Simulation summary

When Y at the Hf position neighboring Y at the Zr position in HfO₄Zr in Pc (polar orthorhombic phase, Hf and Zr in alternate (001) planes, charge 0, atom: Y with 8 O at 2.15 to 3.03 Å, part of the defect) is calculated with HSE06 ΔSCF on r²SCAN geometries (remark: such values missed their lab check, which had only other elements), the Y 3d core-level binding energy shift relative to substitutional Y on the Hf site in charge state -1 is 0.11 eV.
We ran HSE06 ΔSCF on r²SCAN geometries on Al at the La position neighboring Y at the La position in hexagonal La₂O₃ (charge 0, atom: Y with 7 O at 2.20 to 2.77 Å and 1 Al at 3.22 Å, part of the defect) (remark: such values missed their lab check, which had only other elements) and found that its Y 3d core-level binding energy shift relative to substitutional Y on the La site in charge state 0 is 0.06 eV.
We ran r²SCAN ΔSCF on Ge on Y's site next to a vacancy of O in cubic Y2O3 in Ia-3 (charge -1, on the Y site with 6 O at 2.25 to 2.33 Å, atom: Y with 5 O at 2.13 to 2.38 Å, 2.4 Å from the defect) (remark: such values missed their lab check, which had only other elements) and found that its Y 3d binding energy shift with respect to the corresponding site in the pristine bulk is -0.39 eV, its Y 3d BE shift referenced to the mean over Y sites in the pristine host is -0.42 eV, its initial-state contribution to the Y 3d core-level shift relative to the same site in the perfect crystal is -0.14 eV and its final-state term of the Y 3d CLS (referenced to the equivalent site in the defect-free bulk) is -0.25 eV.
We ran PBEsol ΔSCF on r²SCAN geometries on Y at the Ge position neighboring Y at the Ge position in alpha-quartz GeO₂ in P3₁21 (charge 0, atom: Y with 6 O at 2.10 to 2.85 Å, part of the defect) (remark: such values missed their lab check, which had only other elements) and found that its Y 3d core-level binding energy shift relative to substitutional Y on the Ge site in charge state -1 is 1.23 eV.
When Y at the Hf position neighboring Zr at the Hf position in monoclinic HfO₂ in P2₁/c (charge -1, atom: Y with 7 O at 2.17 to 2.35 Å, part of the defect) is calculated with PBEsol ΔSCF on r²SCAN geometries (remark: such values missed their lab check, which had only other elements), the Y 3d core-level binding energy shift relative to substitutional Y on the Hf site in charge state -1 is 0.03 eV.